Q: What does PBEsol give for substitutional platinum on the lithium site (3-fold site) in lithium hafnium tungsten oxide (Li2HfWO6) (R3) (site fraction 1/8)?
A: The computed largest energy gap near the Fermi level is 0.576 eV and the computed ε(lowest unoccupied) − ε(highest occupied) is 0.000 eV.

Task: estimate the RPBE result for L12 Au3Cu(111) surface (9.2 Å thin film).
Answer: density of states within about 0.2 eV of the Fermi energy 0.236 states/eV per atom

Q: What does PBEsol give for a (100) slab of iron vanadium silicide (FeVSi2) (P2_1) (4.6 Å thin film) (remark: doubtful)?
A: The mean nearest-neighbour (NN) spacing is 2.243 angstrom, the slab thickness between the outermost nuclei is 2.704 angstrom and the closest atom–atom distance is 2.181 angstrom.

Q: What does PBEsol give for a slab cut parallel to the (0001) plane of Zr3CN (approx. thickness 10 Å, Si instead of the outermost C)?
A: The mean nearest-neighbour (NN) spacing is 2.268 angstrom, the separation of the outermost nuclei along the surface normal is 11.25 angstrom and the nearest-neighbour distance from a substitution site to the rest of the slab is 2.640 angstrom.

Task: estimate the PBE result for a neutral W vacancy in WMoSi4 (C2/m) (36-atom cell, from the pure elements) (remark: doubtful: it includes the strain energy of another functional's geometry).
Answer: defect formation enthalpy ΔH_f 3.0 eV

Task: estimate the r²SCAN result for a two-dimensional structure of tantalum(IV) selenide (TaSe2).
Answer: vacuum work function 4.8 eV

Q: What does HSE06 give for a neutral missing zinc atom (site 2 of 5) in magnesium zinc oxide (MgZn5O6) (Cm) (36-atom host supercell)?
A: The computed largest energy gap near the Fermi level is 2.300 eV, the computed ε(lowest unoccupied) − ε(highest occupied) is 0.213 eV, the cell spin magnetic moment is 2 μB and the largest local magnetic moment (spin contribution) is 0.504 μB.

Q: What does r²SCAN give for substitutional indium on the tin site in Hf2CSn MAX phase (site fraction 1/8)?
A: The substitution energy is -0.1 eV.